Calculated properties

With BEEF-vdW, we obtain for Sn14SiC in I-42m an electronic density of states near the Fermi level (within about 0.4 eV) of 0.192 states/eV per atom.
Calculations on the (0001) surface of BaAu3Bi3 in P63/m (7.2 Å film) with PBEsol yield a valence band maximum below the vacuum level of 3.86 eV.
With MACE-MPA-0 (machine-learned potential), we obtain for Mg3Au2In3Ge in Cm a B0 of 49 GPa.
With PBEsol, we obtain for W substituting for Y in YVO4 in C2/c (1 in 4) a substitution energy E_sub of 7.16 eV.
With r²SCAN, we obtain for the (10-10) surface of Sc4RhPd2Au in R-3m (6.7 Å slab) an electronic density of states near the Fermi level (within about 0.2 eV) of 0.692 states/eV per atom.
Calculations on the (010) surface of KCaBrI2 in P21/m (6.9 Å slab) with LDA yield a valence band maximum below the vacuum level of 5.88 eV.
With PBEsol, we obtain for Ti5MnRh4 in P4/mmm (remark: without LO-TO splitting) a highest phonon wavenumber at q = 0 (without LO–TO splitting) of 345 cm⁻¹.
Calculations on VS2N3Br2 in P-1 with PBEsol+DMFT yield a highest long-lived on-site d-electron moment in the paramagnetic (PM) phase of 0.000 Bohr magnetons and a maximum short-time (τ = 0) d-shell moment of 1.609 Bohr magnetons.